Computed values

Compound	Theory	Remark	Energy separation to the next level [meV]
+0.32%-strained Si with [B] = 4 × 10¹⁴ cm⁻³	VASP (PBEsol)	the next with an even envelope	21.6
GaP:Mg ([Mg] = 5×10¹⁶ cm⁻³, ε = +0.6%)	effective-mass theory with HSE06 parameters and dopant level	the next with an even envelope	32.6